First-principles data

harmonic transition-state theory on r²SCAN+rVV10//rev-vdW-DF2 gives the reaction Rh(acac)(cod)* → Rh(cod)* + acac* on Rh(111) precovered with 7.6 O per nm² (1.57 nm² cell, acac: acetylacetonate, cod: 1,5-cyclooctadiene) (remark: the same calculation in rev-vdW-DF2 missed its lab check on clean surfaces' barriers; the layer rearranges into a higher form than its reference, and a lower one may exist; the layer has a lower arrangement that the search missed; the search may have missed a lower arrangement of the layer; the slab's lower magnetic state isn't used; may be too fast, as any rise to the separated fragments isn't counted) a log10 of the forward rate constant in s⁻¹ (200 °C) of 2.3, a log10 of the forward rate constant in s⁻¹ (300 °C) of 4.3 and a log10 of the forward rate constant in s⁻¹ (400 °C) of 5.6. harmonic transition-state theory on RPBE//rev-vdW-DF2 predicts that the reaction Mo(PhEt)2* → Mo(PhEt)* + PhEt* on Mo(110) precovered with 9.1 NH per nm² (1.75 nm² cell, PhEt: ethylbenzene) (remark: the program warned about an electronic state; the layer has a lower arrangement that the search missed; the path may rise further; only an estimate, as no saddle converged; may be too fast, as any rise to the separated fragments isn't counted; the reactant is unbound in this method, so this means little) has a log10 of the forward rate constant in s⁻¹ (200 °C) of -17.8, a log10 of the forward rate constant in s⁻¹ (300 °C) of -12.4 and a log10 of the forward rate constant in s⁻¹ (400 °C) of -8.7. harmonic transition-state theory on RPBE//rev-vdW-DF2 predicts that the reaction Al(C2H5)2(MeCp)* → Al(C2H5)2* + (MeCp)* on Al-terminated D023-ZrAl3(110) (remark: a reactant or product has no intact minimum; the reactant is unbound in this method, so this means little) has a log10 of the forward rate constant in s⁻¹ (200 °C) of 10.6, a log10 of the forward rate constant in s⁻¹ (300 °C) of 10.9 and a log10 of the forward rate constant in s⁻¹ (400 °C) of 11.2. harmonic transition-state theory on rev-vdW-DF2 gives the reaction NiCp(NO)* → Ni(cyclo[CCHCHCHCH])(NO)* + H* on Ni/Si-terminated NiSi(111) precovered with 2.6 N(CH3)2 per nm² (1.16 nm² of surface per periodic cell) (remark: this method missed its lab check on clean surfaces' barriers; the layer rearranges into a higher form than its reference, and a lower one may exist; an adsorbed state may be short-lived; a lower path may have been missed; may be too fast, as any rise to the separated fragments isn't counted) a log10 of the forward rate constant in s⁻¹ (200 °C) of -1.8, a log10 of the forward rate constant in s⁻¹ (300 °C) of 0.8 and a log10 of the forward rate constant in s⁻¹ (400 °C) of 2.8. harmonic transition-state theory on rev-vdW-DF2 predicts that the reaction NiCp(NO)* → Ni(cyclo[CCHCHCHCH])(NO)* + H* on Al/Ni-terminated NiAl(110) precovered with 4.3 C2H5 per nm² (0.94 nm² of surface per periodic cell) (remark: this method missed its lab check on clean surfaces' barriers; the layer rearranges into a higher form than its reference, and a lower one may exist; the barrier may be too high, as the path starts above the reactants' lowest state; may be too fast, as any rise to the separated fragments isn't counted) has a log10 of the forward rate constant in s⁻¹ (200 °C) of -4.2, a log10 of the forward rate constant in s⁻¹ (300 °C) of -1.2 and a log10 of the forward rate constant in s⁻¹ (400 °C) of 1.0. harmonic transition-state theory on RPBE//rev-vdW-DF2 gives Co(CO)3(NO)* → Co(CO)2(NO)* + CO* on Co-precovered, Si-terminated CoSi2(111) (5.4 Co/nm²) (1.12 nm² of surface per periodic cell) (remark: an adsorbed state may be short-lived; it may split as it lands; no saddle was found on the path; may be too fast, as any rise to the separated fragments isn't counted) a log10 of the forward rate constant in s⁻¹ (200 °C) of 13.0, a log10 of the forward rate constant in s⁻¹ (300 °C) of 13.1 and a log10 of the forward rate constant in s⁻¹ (400 °C) of 13.1. harmonic transition-state theory on optB88-vdW//rev-vdW-DF2 predicts that the reaction Ru(cymene)(chd)* → Ru(chd)* + cymene* on Ru(10-15) precovered with 11.8 H per nm² (1.69 nm² cell, chd: 1,3-cyclohexadiene, cymene: p-cymene) (remark: the same calculation in rev-vdW-DF2 missed its lab check on clean surfaces' barriers; an adsorbate's ring lies on the surface, and has nearly left its metal; an adsorbed state may be short-lived; it may split as it lands; the barrier may be far too high, as the path may not begin at the reactant's lowest pose; the barrier may be far too high, as the top wasn't joined to the reactant; no saddle, as the path falls straight to the products; may be too fast, as any rise to the separated fragments isn't counted) has a log10 of the forward rate constant in s⁻¹ (200 °C) of 9.9, a log10 of the forward rate constant in s⁻¹ (300 °C) of 10.4 and a log10 of the forward rate constant in s⁻¹ (400 °C) of 10.8. harmonic transition-state theory on optB88-vdW//rev-vdW-DF2 predicts that the elementary step SiH4* → SiH3* + H* on the Si termination of tetragonal WSi2(112) at 16.9 nm⁻² F precoverage (1.24 nm² of surface per periodic cell) (remark: the same calculation in rev-vdW-DF2 missed its lab check on clean surfaces' barriers; the surface itself rearranges; the layer has a lower arrangement that the search missed; the layer rearranges into a higher form than its reference, and a lower one may exist; may include a further rebuilding of the surface) has a log10 of the forward rate constant in s⁻¹ (200 °C) of -8.2, a log10 of the forward rate constant in s⁻¹ (300 °C) of -4.9 and a log10 of the forward rate constant in s⁻¹ (400 °C) of -2.6. harmonic transition-state theory on RPBE//rev-vdW-DF2 gives the reaction Ru(tmm)(CO)3* → Ru(CH2C(CH)CH2)(CO)3* + H* on Al-terminated RuAl(100) precovered with 6.2 CH3 per nm² (1.61 nm² cell, tmm: trimethylenemethane) (remark: the barrier may be too high, as the path starts above the reactants' lowest state; the barrier may be too low, as DFT didn't follow the whole path; may be too fast, as any rise to the separated fragments isn't counted; the reactant is unbound in this method, so this means little) a log10 of the forward rate constant in s⁻¹ (200 °C) of -12.2, a log10 of the forward rate constant in s⁻¹ (300 °C) of -7.7 and a log10 of the forward rate constant in s⁻¹ (400 °C) of -4.5. harmonic transition-state theory on rev-vdW-DF2 predicts that the reaction Hf(cyclo[CCHCHCHCH])Cl* → Hf(cyclo[CCHCHCHCH])* + Cl* on Hf/N-terminated HfN(100) (remark: this method missed its lab check on barriers) has a log10 of the forward rate constant in s⁻¹ (200 °C) of -0.1, a log10 of the forward rate constant in s⁻¹ (300 °C) of 2.2, a log10 of the forward rate constant in s⁻¹ (400 °C) of 3.8 and a log10 of the backward rate constant in s⁻¹ (300 °C, per site at unit coverages) of 9.9. harmonic transition-state theory on optB88-vdW//rev-vdW-DF2 predicts that the reaction Al(CH3CH(CH2)CH3)(acac)* → Al(CH3CH(CH2)CH3)* + acac* on Al/Cu-terminated η2-CuAl(001) (axes b < c < a) (acac: acetylacetonate) (remark: the same calculation in rev-vdW-DF2 missed its lab check on barriers) has a log10 of the forward rate constant in s⁻¹ (200 °C) of -4.0, a log10 of the forward rate constant in s⁻¹ (300 °C) of -0.7, a log10 of the forward rate constant in s⁻¹ (400 °C) of 1.7 and a log10 of the backward rate constant in s⁻¹ (300 °C, per site at unit coverages) of 8.1. harmonic transition-state theory on optB88-vdW//rev-vdW-DF2 gives adsorbed CH3CH2CH2N(CH3)CH3 → adsorbed CH3CHCH2N(CH3)CH3 + adsorbed H on θ-CuAl2(101) with Al/Cu termination (remark: the same calculation in rev-vdW-DF2 missed its lab check on barriers) a log10 of the forward rate constant in s⁻¹ (200 °C) of -4.0, a log10 of the forward rate constant in s⁻¹ (300 °C) of -1.1, a log10 of the forward rate constant in s⁻¹ (400 °C) of 0.9, a log10 of the backward rate constant in s⁻¹ (300 °C, per site at unit coverages) of 2.4 and a log10 of the reaction probability per collision from the gas (300 °C) of -8.4.